DFT results

tetragonal Pd4Ag2ZnHg (space group P4/mmm, tetragonal) / r2SCAN meta-GGA / enthalpy of formation: -0.24 eV per atom
monoclinic BaZnIn (space group C2/m, monoclinic) / N12 (remark: doubtful: it includes the strain energy of another functional's geometry) / enthalpy of formation: -0.25 eV per atom
Zr2FeSi3 (space group P63/mmc) / optB86b-vdW (remark: doubtful: it includes the strain energy of another functional's geometry) / enthalpy of formation: -0.68 eV per atom
orthorhombic Zr4CN3 (space group Cmmm, orthorhombic) / PET-MAD-S 1.6 (machine-learned potential) / enthalpy of formation: -1.80 eV per atom
tetragonal Fe3Pt (space group P4/mmm, tetragonal) / DFT-LDA / enthalpy of formation: -0.02 eV per atom
orthorhombic Mg5Pt3 (space group Cmmm, orthorhombic) / r2SCAN meta-GGA / enthalpy of formation: -0.73 eV per atom
orthorhombic MgPb2ZnTe4 (space group Pmm2, orthorhombic) / HSE06 hybrid DFT / enthalpy of formation: -0.48 eV per atom
trigonal Ca3Al3Si2NbO14 (space group P321, trigonal) / DFT-LDA (remark: doubtful: it includes the strain energy of another functional's geometry) / enthalpy of formation: -3.32 eV per atom
tetragonal Ti3Ru2Cu (space group I4/mmm, tetragonal), 56% unlike-species pairs, I4/mmm ordering / DFT (PBEsol) / enthalpy of formation: -0.50 eV per atom
orthorhombic InGaS2Se (space group Cmc21, orthorhombic) / r2SCAN meta-GGA (remark: doubtful: it includes the strain energy of another functional's geometry) / enthalpy of formation: -0.78 eV per atom
tetragonal MgLa2Li3Al4 (space group P-4m2, tetragonal) / r2SCAN meta-GGA / enthalpy of formation: -0.17 eV per atom
monoclinic Pb2CuWO6 (space group C2/m, monoclinic) / DFT (PBEsol) / enthalpy of formation: -1.47 eV per atom
rhombohedral TaTiNbW4Cr (space group R-3m, rhombohedral), 0% unlike-species pairs, R-3m ordering / HSE06 hybrid DFT (remark: doubtful: it includes the strain energy of another functional's geometry) / enthalpy of formation: 0.17 eV per atom
Ti3MoCo2 (space group P-3m1) / r2SCAN meta-GGA (remark: doubtful: it includes the strain energy of another functional's geometry) / enthalpy of formation: -0.28 eV per atom
MgIn2SnAs4 (space group Aem2) / SCAN (remark: doubtful: it includes the strain energy of another functional's geometry) / enthalpy of formation: -0.34 eV per atom
Hf2OF5 (space group Immm) / BEEF-vdW / enthalpy of formation: -3.57 eV per atom
hR24-WB3 (space group R-3m) / rVV10 (remark: doubtful: it includes the strain energy of another functional's geometry) / enthalpy of formation: -0.26 eV per atom
orthorhombic PuAl2 (space group Cmmm, orthorhombic) / MS1 (remark: doubtful: it includes the strain energy of another functional's geometry) / enthalpy of formation: -0.47 eV per atom; vs lab value: PuAl2 (Fd-3m): formation enthalpy -141.9 kJ/mol
orthorhombic Pb2TaNbO7 (space group Amm2, orthorhombic) / r2SCAN meta-GGA / enthalpy of formation: -2.47 eV per atom
MnCu2Sn (space group I4/mmm) / BLYP (remark: not the ground state; doubtful: it includes the strain energy of another functional's geometry) / enthalpy of formation: 0.25 eV per atom
rhombohedral In2PbZrO6 (space group R3, rhombohedral) / DFT-LDA (remark: doubtful: it includes the strain energy of another functional's geometry) / enthalpy of formation: -2.25 eV per atom
cubic Mn3Pt (space group Pm-3n, cubic) / DFT-LDA (remark: doubtful: it includes the strain energy of another functional's geometry) / enthalpy of formation: 0.56 eV per atom
Pb2MgSTeSe (space group Cm) / MACE-MPA-0 (machine-learned potential) / enthalpy of formation: -0.68 eV per atom
triclinic ZnHgGe2P3As (space group P1, triclinic) / PET-OMat-S (machine-learned potential) / enthalpy of formation: -0.07 eV per atom